We ran LAK on r²SCAN geometries on an O atom (bonded to 1 In, 1 Ga and 1 Zn; to 1 In, 1 Ga and 2 Zn without the defect; 2.85 Å from the defect) at an O vacancy holding one H (charge +1; as H on metal; the missing O was bonded to 2 In and 2 Ga; nearest metals Ga at 1.9 Å, In at 2.3 Å, Ga at 2.5 Å, In at 2.8 Å and Ga at 3.6 Å) in In-Ga-Zn oxide (amorphous, 2:3:1 metal atomic ratio) (remark: such values missed their lab check; a learned potential made the glass) and found that its quadrupole coupling C_Q of ¹⁷O is 4.90 MHz.